Computed values

We ran DFT-HSE06 on TiRuO4 (space group I4_1md, #109) and found that its HSE06 mean altermagnetic band splitting is 0.186 eV.
We ran a test of r2SCAN+U's magnetic order (no splitting calculated) on FeV2O5 (space group P-1, #2) and found that its HSE06 mean altermagnetic band splitting is 0.000 eV.
We ran DFT-HSE06 on Y2Mn2Cm2O5Te2F2 (space group C2, #5) and found that its HSE06 mean altermagnetic band splitting is 0.087 eV.
When Sr3Fe3N5 (space group P-1) is calculated with a test of r2SCAN's magnetic order (no splitting calculated) (remark: not an altermagnet), the HSE06 mean altermagnetic band splitting is 0.000 eV.
We ran DFT-HSE06 on AlV2O4 (space group P2_12_12_1, #19) and found that its HSE06 mean altermagnetic band splitting is 0.006 eV.
We ran DFT-HSE06 on Cu3MnScHfO6 (space group P6_322, #182) and found that its HSE06 mean altermagnetic band splitting is 0.011 eV.
We ran a test of r2SCAN's magnetic order (no splitting calculated) on perovskite TbVO3 (space group Pnma, #62) (remark: not an altermagnet, but too close in energy to one to be ranked) and found that its HSE06 mean altermagnetic band splitting is 0.000 eV.
When BiMnO2F (space group Cm, #8) is calculated with DFT-HSE06, the HSE06 mean altermagnetic band splitting is 0.048 eV.
We ran a test of r2SCAN+U's magnetic order (no splitting calculated) on gamma-LiV2O5 and found that its HSE06 mean altermagnetic band splitting is 0.000 eV.
We ran a study of an altermagnet's splitting in HSE06 (with r2SCAN's k-mesh correction) on Co2O(PO4) (space group C2/c, #15) (remark: from a coarse k-mesh) and found that its HSE06 mean altermagnetic band splitting is 0.086 eV.
We ran a test of r2SCAN+U's magnetic order (no splitting calculated) on SrCoAs2O7 (space group P2_1/c, #14) (remark: not an altermagnet, but too close in energy to one to be ranked) and found that its HSE06 mean altermagnetic band splitting is 0.000 eV.
When CoBr2 (space group Pnma, #62) is calculated with DFT-HSE06, the HSE06 mean altermagnetic band splitting is 0.024 eV.